Simulation summary

Sc5NbRu6 (space group Immm) by r²SCAN => root-mean-square Fermi velocity 6.03 10⁵ m/s, plasma frequency along a 5.40 eV, plasma frequency along b 6.26 eV, plasma frequency along c 5.58 eV